First-principles data

RPBE on rescaled r2SCAN geometries predicts that brittle cleavage along a (111) sheet of In solutes occupying Cu lattice sites in copper (Cu) in Fm$\bar{3}$m (9.04 In per nm² or 1 per 2 primitive cells of the plane, neutral cell, cut between atomic planes 2.06 Å apart) (remark: the same calculation in r2SCAN missed its lab check) has a segregation energy per In atom from the bulk to the relaxed fracture surface (negative for an embrittler) of -0.98 eV and a relative change in relaxed work of separation with respect to the pure crystal of -60.2 %.